Calculations on a near-interface Ge dangling bond backed by three Ge, GeO₂ on Ge(111) (z = 1.0 Å into Ge, with z = 0 at interface 1) with TASK (remark: one site in one model; one charge is only metastable; the same calculation in HSE06 failed its lab check on Si and SiC) yield a transition level above valence band of Ge (+1/0) of -0.50 eV.